Computed values

SrPdZn2 in R3m | DFT (r2SCAN) | reflectance (450 nm) 51 % | reflectance (550 nm) 64 % | reflectance (633 nm) 70 % | reflectance (650 nm) 71 %